Calculated properties

Within PET-MAD-S 1.6 (machine-learned potential), Cu₂Cd₂SSe₃ in Cmmm, No. 65 (remark: without LO-TO splitting) is found to have a top zone-centre optical mode of 298 1/cm. Within PET-OMAD-S (machine-learned potential), TiAu₆Pb in C2/m, No. 12 is found to have an incompressibility of 92 GPa.